TiAl3 (titanium trialuminide) (space group I4/mmm), Br trapped at a vacancy of Al, energetically preferred site on the aluminum sublattice, bromine adjacent to 4 Ti and 8 Al / r²SCAN+rVV10 on rescaled r²SCAN geometries (remark: not checked against measurements) / vacancy trapping energy of interstitial bromine neglecting zero-point energy (positive when trapping is favorable) 5.34 eV / energy released when the vacancy captures an interstitial Br atom (positive if exothermic, with r²SCAN zero-point correction) 5.33 eV